Calculated properties

Cs4La4Se3STe4 in R3m, No. 160; DFT-r2SCAN; calculated VBM–CBM gap 2.05 eV
Eu-Zn-Sn compound EuZn2Sn2 in P4/nmm, No. 129, (100) surface, 6.8 Å thin film; HISS; calculated VBM–CBM gap 0.00 eV
Pd-Cu compound Pd4Cu in I4/mmm, No. 139, (110) surface, 5.8 Å thin film; DFT-HSE06; calculated VBM–CBM gap 0.00 eV
Sc2MnGe2 (scandium manganese germanide) in P4/mbm, No. 127, (100) surface, 13.0 Å thin film; DFT-HSE06 (remark: not the ground state); calculated VBM–CBM gap 0.00 eV